Simulation summary

Ti2Au2CuZnAl2 (space group P-4m2), on the lattice of Sc2Au2CuZnAl2 by HSE12 -> mean density of states in a window of roughly ±0.2 eV centred on E_F 0.354 states/eV per atom
rhombohedral Zn₃Hg₂S₅ (space group R3m, rhombohedral), [11-20] axis strained uniaxially by -1% by SevenNet-l3i5 (machine-learned potential) -> energy difference ΔE with respect to the unstrained lattice 0.384 meV atom⁻¹, stress along the uniaxial loading direction (positive for tension) -0.536 GPa
tetragonal V₂Ta₃ (space group I4/mmm, tetragonal) by r²SCAN -> lowest optical-branch frequency at the BZ center (negative for an imaginary mode) 67.99 cm-1
trigonal Ga₂In₂PSb₃ (space group P3m1, trigonal) by r²SCAN (remark: without LO-TO splitting) -> highest phonon wavenumber at q = 0 (without LO–TO splitting) 311 cm-1
monoclinic GaInNAs (space group Pm, monoclinic) by SevenNet-l3i5 (machine-learned potential) -> θ_D from elastic constants 238.1 K
monoclinic CaSrBa₂C₄O₁₂ (space group Pm, monoclinic) by PBEsol+D3(BJ) -> calculated bandgap 4.68 eV
tetragonal titanium orthosilicate (space group I-4m2, tetragonal) by HSE -> calculated minimum direct band gap 4.093 eV
rhombohedral BiYb₂Te (space group R-3m, rhombohedral) by GGA-PBEsol -> lowest optical-branch frequency at the BZ center (negative for an imaginary mode) 77.17 cm-1